Simulation summary

| formula | symmetry | case | functional | remark | result |
|---|---|---|---|---|---|
| GaLaSe2 | Pmc2_1, #26 | - | HISS | - | bulk modulus 65 GPa |
| MgZnTl2F6 | Fm-3m | - | r2SCAN | - | volume 13.8 Å³ per atom |
| AuC2Rb | P4/mmm, #123 | ε_[001] = -3%, uniaxial | WC | - | calculated smallest direct gap 1.858 eV |
| Al2GaN4Sc | P3m1, #156 | - | MACE-MPA-0 (machine-learned potential) | - | elastic constant C44 43.45 GPa; Poisson's ratio (Hill average) 0.319; longitudinal speed of sound in a polycrystal 8.043 km/s; transverse speed of sound in a polycrystal 4.151 km/s; elastic Debye temperature 606.8 K |
| HfSbTi2 | P4/mmm, #123 | - | MACE-MPA-0 (machine-learned potential) | - | formation energy -0.33 eV per atom |
| MgSSeZn | P-4m2, #115 | - | WC | doubtful: it includes the strain energy of another functional's geometry | formation energy -1.02 eV per atom |
| CaO4Sn3 | P-62c, #190 | - | r2SCAN | - | volume 17.2 Å³ per atom |
| Al3GaSe6 | Cm, #8 | - | r2SCAN+SOC | - | energy of mixing from Ga2Se3 and Al2Se3 in the I41md structure 1.479 meV/atom |
| Sn5Ge2Pb3 | Imm2 | - | PBEsol | - | volume 34.2 Å³ per atom |
| Mn3Pb2Sc | P-3m1, #164 | - | MACE-MPA-0 (machine-learned potential) | not the ground state | bulk modulus 65 GPa |
| CHfV | Pmn2_1, #31 | - | r2SCAN+SOC | - | formation energy -0.58 eV per atom |
| Cu2MnZrO4 | Amm2 | - | PBEsol | - | formation energy -1.54 eV per atom |